## scandium interstitial in hydrogenated SiCN glass, 39 at.% hydrogen, q = +1 e, averaged over the simulation cells
DD-PBE0 on r²SCAN geometries results
remark: not checked against measurements; the glass is a bond-switching model; an electronic state is unsure
barrier to migrate 10 Å from its lowest site: 4.05 eV

## HfCp2Cl2 adsorbed on amorphous SiO2 with 2.1 OSiMe3 and 2.1 OH per nm², not dissociated, surface concentration 0.69E14 cm-2
rev-vdW-DF2//r²SCAN+rVV10 results
remark: not checked against measurements; one small patch, and a learned potential made the glass; the surface is metastable, as it has a lower form
adsorption energy (negative if bound): -0.85 eV

## amorphous oxide of Ga and Zn in the atomic ratio 1:2, Zn atom (neighbours O at 1.93, 2.07, 2.10 and 2.20 Å; nearest metal Ga at 2.86 Å; 1.91 Å from the defect) at an O vacancy (charge +1; the missing O was bonded to 2 Ga and 1 Zn; nearest metals Ga at 1.7 Å, Zn at 1.9 Å, Zn at 2.5 Å, Ga at 3.2 Å and Zn at 3.6 Å)
HSE06 on r²SCAN geometries results
remark: not checked against measurements; a learned potential made the glass; the isotropic part lacks core polarization; this form is never the stable one in HSE06
isotropic ⁶⁷Zn hyperfine coupling: 101 MHz
principal ⁶⁷Zn hyperfine value (smallest in size): 92.0 MHz
principal ⁶⁷Zn hyperfine value (middle in size): 96.0 MHz
principal ⁶⁷Zn hyperfine value (largest in size): 115 MHz

## reaction Al(N(CH3)2)(Cp)* → Al(N(CH3)2)* + (Cp)* on Al-terminated Al3Ta(110)
harmonic transition-state theory on RPBE//rev-vdW-DF2 results
log10 of the forward rate constant in s⁻¹ (200 °C): -1.0
log10 of the forward rate constant in s⁻¹ (300 °C): 1.4
log10 of the forward rate constant in s⁻¹ (400 °C): 3.0
log10 of the backward rate constant in s⁻¹ (300 °C, per site at unit coverages): 5.5

## gaseous Mo(EtCp)H2, name: (ethylcyclopentadienyl)dihydridomolybdenum
PBE0-D3(BJ)//ωB97X-D3(BJ) results
remark: not checked against measurements
vertical ionization energy: 7.56 eV
adiabatic ionization energy (the cation is rearranged): 6.38 eV
vertical electron affinity: 0.70 eV

## gas-phase ion-pair formation e⁻ + AsMe2Ph → AsMePh⁺ + CH3⁻ + e⁻
PBE0-D3(BJ)//ωB97X-D3(BJ) results
remark: not checked against measurements
thermochemical threshold energy at 0 K: 9.85 eV

## α-Al₂O₃, substitutional carbon on the oxygen site, charge +3, spin 1/2, about C1 symmetry, nucleus: C with 2 O at 1.41 to 1.43 Å and 2 Al at 2.16 to 2.18 Å, part of the defect and with the most spin
r²SCAN on HSE06 geometries results
remark: in a test radical the isotropic part was over 25% off the all-electron value
isotropic ¹³C hyperfine coupling a: 174 MHz
axial ¹³C hyperfine coupling b (A∥ = a + 2b): 75.0 MHz

## gas-phase DEA channel AlH₂(OSiH₃) + e⁻ → AlH₂⁻ + SiH₃O
PBE0-D3(BJ)//ωB97X-D3(BJ) results
remark: not checked against measurements
thermochemical threshold energy at 0 K: 4.54 eV

## O-precovered Ru(0001) (0.25 ML, hcp sites, 2×2), Cl atom (in Cl3MoO; bonded to Mo) of reacted MoOCl4 (split into Cl3MoO (on O and Ru) and Cl (on Ru)), 0.99 nm⁻² coverage
r²SCAN on r²SCAN+rVV10 geometries results
remark: other products may be lower
Bader charge of Cl (ground state): -0.48 e
Bader charge of Cl (with the core hole, counting its charge): 0.04 e
adsorbate's gain of Bader electrons with the core hole (which overstates the charge transfer): 0.83

## *SiHN(CH₃)₂ → *N(CH₃)₂ + *SiH on the Si-terminated (110) facet of Mo₃Si
RPBE//rev-vdW-DF2 results
activation barrier from the adsorbed reactant: 0.43 eV

## suspended 4-cation-layer-thick membrane cut parallel to the (110) plane of polar orthorhombic HfO₂ (Pmn2_1), indices in the a, b, c = 3.4, 5.1, 3.8 Å setting, adsorbate-free
one-shot HSE06 on r²SCAN+rVV10 orbitals and geometries results
remark: not checked against measurements
surface energy (mean of both faces): 1.29 J/m2
energy relative to the bulk monoclinic (P21/c) phase: 606.8 meV per cation
energy of the crystal that it was cut from relative to the bulk monoclinic (P21/c) phase: 136.2 meV per cation

## bare (010) surface of NiSi (space group Pnma, b < a and b < c), N atom (bonded to C and N, and to Si of the surface) of intact adsorbed benzotriazole, 0.89 nm⁻² coverage
r²SCAN ΔSCF on r²SCAN+rVV10 geometries results
remark: its lab check passed, but had no case like this; the thin slab distorts; the surface is metastable, as it has a lower form
core-level N 1s binding energy (from the Fermi level, calibrated to one measured line): 399.13 eV